With r2SCAN, we obtain for NiMnV₆ in Pm3̄, #200 an EFG V_zz (V) of 4.23 ×10²¹ V/m², an asymmetry parameter of the electric field gradient at V of 0.50, a magnitude of the V quadrupole coupling constant of 5.32 MHz, a highest NQR transition frequency for V of 1.11 MHz, an EFG V_zz (Mn) of 0.00 ×10²¹ V/m² and an EFG V_zz (Ni) of 0.00 ×10²¹ V/m².
Calculations on AlAg₂Sr₂ in C2/m, #12 with r2SCAN yield an absorption cross section per particle volume (C_abs/V) for a small sphere immersed in water, 400 to 700 nm of 32 μm²/μm³ and an absorption cross section per particle volume (C_abs/V) for a small sphere immersed in water, 700 to 1350 nm of 5.6 μm²/μm³.
With r2SCAN with spin–orbit coupling, we obtain for NaInCl3 in R3 an energy separation of the spin-split valence bands of 2 meV, a conduction band spin-splitting energy of 0.00 meV and a conduction band spin splitting parameter α_c of 0.06 eV Å.
Calculations on C₈H₂₂I₆N₂ in P1̄, #2 with r2SCAN+rVV10 shifted to the HSE06 gap yield a calculated absorption threshold measured from the band-gap energy of 0.05 eV, a direct optical absorption onset E_onset at 10 μm⁻¹ of 2.34 eV, an optical absorption coefficient for vertical transitions at a wavelength of 589 nm of 0.00 per μm and an ideal PCE at 0.5 μm absorber thickness (direct transitions only) of 16.2 %.
With HSE06, we obtain for CsPaCl14 in P1 a calculated E_gap of 2.64 eV.
With r2SCAN, we obtain for PdLiNaSe₂ in Cmc2₁, #36 a m*_DOS (electrons) of 3.1 m0, an effective density of states in the conduction band at 300 K of 1.3e+20 cm^-3, an E_CB2 − E_CB1 of 0.03 eV, an effective mass of a hole (m*_h) of 1.2 m0, a hole DOS effective mass of 1.1 m0 and a valence-band effective DOS at 300 K of 3.1e+19 cm^-3.
Calculations on VAmS₃ in Pnma, #62 with r2SCAN yield a distance between the nearest vanadium and sulfur atoms of 2.31 angstrom and a distance between the nearest americium and sulfur atoms of 2.94 angstrom.
Calculations on Bi₂Pd₄Ca₃ in C2/m, #12 with r2SCAN yield a total DOS at the Fermi energy calculated with SOC of 0.29 per eV per atom.
With r2SCAN, we obtain for Sn₂AlTlF₈ in P1̄, #2 an effective electron mass at 15° to the [110] direction of 0.57 m0, an effective electron mass at 5° to the [11̄0] direction of 2.3 m0 and a m_e* (7° from c*) of 7.1 m0.
Calculations on MnCu₃O₆ in P2₁/c, #14 with r2SCAN+U yield a V/N of 9.6 Å³ per atom.
With r2SCAN, we obtain for the 193Ir Mössbauer parameters of Pd₂IrZr₃ in Cmmm, #65 an isomer shift (IS) at the Ir site relative to Ir metal of 2.16 mm/s.
With r2SCAN+rVV10 shifted to the HSE06 gap, we obtain for Pa₂RaS₆ in P3̄1m, #162 a static index of refraction (electronic only) of 2.36, an ε_∞ of 5.56, a refractive index n (λ = 589 nm) of 2.55, a birefringence in the long-wavelength limit of 0.189, a birefringence Δn at 589 nm of 0.262 and an Abbe number of 8.0.